DFT results

CoO₈RbRe₂ [P3̄m1, No. 164]; DFT (r2SCAN); computed k-mesh bandgap (can be wider than the actual bandgap, values under 0.1 eV given as 0): 0.72 eV
CsCuGd₂S₄ [Cmcm, No. 63]; PBE+U; computed k-mesh bandgap (can be wider than the actual bandgap, values under 0.1 eV given as 0): 1.08 eV
Ag₂CsF₇Fe₂ [I4/mmm, No. 139]; DFT (r2SCAN); computed k-mesh bandgap (can be wider than the actual bandgap, values under 0.1 eV given as 0): 0.00 eV
CoFO₄Sr₃ [I4/mcm, No. 140]; DFT (r2SCAN); computed k-mesh bandgap (can be wider than the actual bandgap, values under 0.1 eV given as 0): 0.86 eV
Y-114 [Cmc2₁, No. 36]; PBE+U; computed k-mesh bandgap (can be wider than the actual bandgap, values under 0.1 eV given as 0): 0.81 eV
CrF₆NaNi [P4₂nm, No. 102]; DFT (r2SCAN); computed k-mesh bandgap (can be wider than the actual bandgap, values under 0.1 eV given as 0): 3.13 eV
CaCr₂O₆Y [Pmn2₁, No. 31]; DFT (r2SCAN); computed k-mesh bandgap (can be wider than the actual bandgap, values under 0.1 eV given as 0): 0.00 eV
CrF₅Tl₂ [Cmcm, No. 63]; DFT (r2SCAN); computed k-mesh bandgap (can be wider than the actual bandgap, values under 0.1 eV given as 0): 2.57 eV